Task: estimate the HSE06-D3(BJ)//r2SCAN+rVV10 result for the reaction O-SiHMe2* + NH3 → O-SiMe2(NH2)* + H2 (co-reactant's ligand exchange; following O-H* + SiH2Me2 → O-SiHMe2* + H2; the grafted Si is bonded to one O of the surface) on (101)-oriented alpha-cristobalite SiO$_2$ with a silanol number of 4.9 OH/nm2 (all single silanols) (1.63 nm² surface cell).
Answer: lowest unoccupied orbital energy of the slab on the vacuum scale after the step, once any gaseous product has left -1.01 eV